Within HSE06, the (010) surface of Rb2CuVS4 (Fddd) (9.9 Å film) is found to have a calculated smallest direct gap of 1.729 eV.
Within r²SCAN, a substitutional Ag impurity at the Hg site (site 1 of 2) in CuHg2BS4 (I-4, no. 82) (1/8 substitution) is found to have a substitution energy of 0.26 eV.
Within PBEsol, the (11-20) face of CaSn2Te3 (P-3m1, no. 164) (6.7 Å thick film) is found to have a surface energy of 0.55 J/m2.
A neutral vacancy on the Rh sublattice in Hf3Rh2NiInAl2 (Cm, no. 8) (supercell size: 27 atoms) was studied in HSE06, where its density of states within about 0.4 eV of the Fermi level equals 0.376 states/eV per atom.
Ru3Ir2Co (P-3m1, no. 164) was studied in LDA, where its density of states within about 0.4 eV of the Fermi level equals 1.109 states/eV per atom, its spin polarisation near the Fermi level equals -3.32 % and its largest spin moment on one atom equals 0.979 μB.
Within PBEsol, the (110) face of Sc3Pd2 (P4/mmm, no. 123) (9.2 Å thick film) is found to have a density of states within about 0.2 eV of the Fermi level of 0.951 states/eV per atom.
Within r2SCAN+rVV10, a substitutional Zr impurity at the Bi site in Ba2BiNbO6 (C2/c, no. 15) (1/4 substitution) (remark: doubtful: it includes the strain energy of another functional's geometry) is found to have a substitution energy of -5.86 eV.
Within PBEsol, the (100) face of Ba2HgAsBi (Cmc21, no. 36) (9.5 Å thick film) is found to have an electron affinity of 3.10 eV.
Sc6PdSi2 (P-62m, no. 189) was studied in PBEsol, where its volume equals 19.8 Å³/atom.
Within LDA, a sheet of Sn3ZnO4 (Amm2, no. 38) (N = 2 layers) (remark: doubtful) is found to have an electron affinity of 3.28 eV.
Within r2SCAN+SOC, a neutral Ca interstitial in Ca5NbN4F2 (Amm2, no. 38) (36-site supercell, all Δμ = 0 relative to the elemental phases) (remark: doubtful: it includes the strain energy of another functional's geometry) is found to have a formation energy of 1.85 eV.
MoIr4Cu3Al4 (C2, no. 5) was studied in r²SCAN, where its density of states within about 0.4 eV of the Fermi level equals 0.448 states/eV per atom.
CaAu3Sn3 (P21/m, no. 11) was studied in PBEsol, where its formation energy equals -0.40 eV/atom.
The (11-20) face of MgV4AlC2 (P-6m2, no. 187) (7.3 Å thick film) was studied in r2SCAN+D3(BJ), where its work function equals 3.64 eV.
As measured, ZrIrSi (Pnma) has a band gap of 0 eV (C37 (Co2Si type), a metal, no gap). Within r2SCAN+rVV10, ZrIrSi (Pnma, no. 62) is found to have a calculated band gap of 0.00 eV.
Within MS2, Ga3AlP3As (Pm, no. 6) (remark: doubtful: it includes the strain energy of another functional's geometry) is found to have a formation energy of -0.46 eV/atom.
Within PBEsol, a substitutional Y impurity at the Sc site (site 3 of 3) in Sc5S6 (C2/m, no. 12) (1/15 substitution) is found to have a substitution energy of -0.11 eV.
Neutral Se on the S site (site 6 of 7) in Cd7HgS7Se (R3m, no. 160) (supercell size: 48 atoms) was studied in HISS+SOC, where its calculated widest gap near the Fermi level equals 1.310 eV and its calculated gap between filled and empty levels equals 1.310 eV.
Within HLE16, LiCuRuBr6 (R3, no. 146) is found to have an onset of strong absorption (10 per μm) of 0.242 eV, a reflectance at 589 nm of 19.74 %, a refractive index at 589 nm of 2.498, an extinction coefficient at 589 nm of 0.462, a refractive index at 193 nm of 1.630 and an extinction coefficient at 193 nm of 0.072.
The (010) face of Zr2Mo3Si4 (P21/c, no. 14) (6.7 Å thick film) was studied in r2SCAN+SOC (remark: doubtful: it includes the strain energy of another functional's geometry), where its surface energy equals 2.36 J/m2.
Within EAM (force field), Co2AgCu (I4/mmm, no. 139) (remark: doubtful: it relaxed to a cell whose proportions differ from the given one's by over 8%) is found to have an elastic constant C44 of 62.86 GPa and a Poisson's ratio (Hill average) of 0.373.
Within PBEsol, a substitutional Ni impurity at the Al site (6-fold site) in Y3Ag2Al7 (C2/m, no. 12) (1/21 substitution) is found to have a density of states within about 0.4 eV of the Fermi level of 0.453 states/eV per atom.
Au4Cu2Zn3 (C2/m, no. 12) was studied in r²SCAN, where its volume equals 15.0 Å³/atom.
Within PET-MAD-S 1.6 (machine-learned potential), MgCu2In2S5 (Cm) is found to have a shear modulus (Hill average) of 22.90 GPa, a Young's modulus (Hill average) of 61.63 GPa, a Poisson's ratio (Hill average) of 0.346, a longitudinal speed of sound in a polycrystal of 4.822 km/s, a transverse speed of sound in a polycrystal of 2.342 km/s and an elastic Debye temperature of 281.6 K.